compound & space group & system & method & remark & result \\
\hline
c-boron nitride & - & substitutional chromium on the boron site (Cr_{B}) & DD-RSH-CAM & this charge state isn't settled & nearest-neighbour Cr–N distance, charge state +1 1.75 Å; Cr dopant offset from the lattice site at q = +1 0.01 Å; nearest-neighbour Cr–N distance, charge state 0 1.81 Å; Cr dopant offset from the lattice site at q = 0 0.09 Å; nearest-neighbour Cr–N distance, charge state -1 1.84 Å; Cr dopant offset from the lattice site at q = -1 0.01 Å \\
monoclinic ordered Ga0.125Al0.875N & Cm & substitutional chromium on the aluminum site (Cr_{Al}), an ordered alloy, on the 4b site with 4 N neighbours at a mean 1.89 Å & HSE06 hybrid DFT & - & nearest-neighbour Cr–N distance, charge state +2 1.79 Å; Cr dopant offset from the lattice site at q = +2 0.01 Å; nearest-neighbour Cr–N distance, charge state +1 1.85 Å; Cr dopant offset from the lattice site at q = +1 0.03 Å; nearest-neighbour Cr–N distance, charge state 0 1.94 Å; Cr dopant offset from the lattice site at q = 0 0.05 Å \\
α-Si3N4 & P31c & Cr on Si's site, on the 6c site with 4 N neighbours at a mean 1.74 Å & HSE06 hybrid DFT & - & nearest-neighbour Cr–N distance, charge state -2 1.96 Å; Cr dopant offset from the lattice site at q = -2 0.10 Å \\
ScAl7N8 & Cm & interstitial Cr, an ordered alloy & HSE06 hybrid DFT & - & nearest-neighbour Cr–N distance, charge state +3 1.89 Å; nearest-neighbour Cr–N distance, charge state +2 1.98 Å; nearest-neighbour Cr–N distance, charge state +1 2.04 Å; nearest-neighbour Cr–N distance, charge state 0 2.13 Å; nearest-neighbour Cr–N distance, charge state -1 1.96 Å \\